Computed values

[LDA+U] CaPtSiSn2 (#107): density of electronic states g(E) within roughly 0.2 eV on either side of the Fermi level = 0.263 states/eV per atom
[PBEsol] Al4NbW3 (#6): Debye temperature (elastic) = 236.8 K
[HSE06] Au2In2Sb (#164), -1.5% strain applied along the [11-20] axis (remark: without LO-TO splitting): top zone-centre optical mode = 136 cm^-1
[r2SCAN] AgAl2B6 (#191): density of electronic states g(E) within roughly 0.2 eV on either side of the Fermi level = 0.172 states/eV per atom
[TM] ordered Mg0.5Hg0.5Se (#122), +2% strain applied along the [001] axis: volume = 27.5 A^3/atom
[PET-OMAD-S (machine-learned potential)] ordered Cd0.5Zn0.5S (#122): volume = 21.8 A^3/atom
[LDA] ordered In0.25Ga0.75As (#8): calculated band-gap energy = 0.00 eV; vs experimental value: In0.25Ga0.75As (alloy, F-43m): band gap = 1.18 eV (film, strained on GaAs, optical measurement)
[r2SCAN] AgCuGeS4Zn (#82) (remark: without LO-TO splitting): top zone-centre optical mode = 366 cm^-1
[SevenNet-0 (machine-learned potential)] AlAs4Ga5P2 (#146), +1.2% strain applied along the [1-100] axis: volume = 22.8 A^3/atom
[PBEsol+DMFT] IrTi2 (#140), fixed Zr2Ir cell: calculated band-gap energy = 0.00 eV
[HSE06] AgCaScF6 (P3): heat of formation = -3.40 eV per atom
[r2SCAN] CdS4Se2Zn5 (#156), at 2 GPa: calculated band-gap energy = 2.00 eV
[HSE06+BSE] AlBN2 (#115), at 5 GPa: refractive index at 589 nm including excitonic effects = 2.247
[optB88-vdW] Br2NbTe2 (#2), +4.5% biaxial strain in (001), no Poisson relaxation: calculated min. direct gap = 0.499 eV
[r2SCAN+rVV10] Mo2Te8TiW (#25), at 1 GPa: volume = 25.3 A^3/atom
[MS-B86bl] CdCl6GeK2 (#146): heat of formation = -1.29 eV per atom
[Stillinger-Weber (force field)] CdSe2Te4Zn5 (#156): B_0 = 60 GPa
[PET-OMAD-S (machine-learned potential)] Ca2PdPt (#225) (remark: without LO-TO splitting): top zone-centre optical mode = 220 cm^-1
[PET-OMat-S (machine-learned potential)] BeZnSi2Sb3P (P1): volume = 24.2 A^3/atom
[PBEsol] AlCuNiZr (#187): heat of formation = -0.51 eV per atom
[r2SCAN] AgAlF6InTl (#216): calculated band-gap energy = 3.37 eV
[PET-OMat-S (machine-learned potential)] Hf2MnFeRu4 (I4/mmm): C44 = 109.1 GPa, Hill-averaged Poisson ratio = 0.297, longitudinal acoustic velocity (polycrystalline average) = 5.277 km s⁻¹, isotropic aggregate V_S = 2.836 km s⁻¹, Debye temperature (elastic) = 380.2 K
[PBEsol] CdLaMgSc (#216): C44 = 39.29 GPa, Hill-averaged Poisson ratio = 0.315, longitudinal acoustic velocity (polycrystalline average) = 3.924 km s⁻¹, isotropic aggregate V_S = 2.039 km s⁻¹, Debye temperature (elastic) = 230.5 K
[r2SCAN+D3(BJ)-ATM] ordered CaSe0.8Te0.2 (#87), (001)-plane biaxial strain: -3%: volume = 25.6 A^3/atom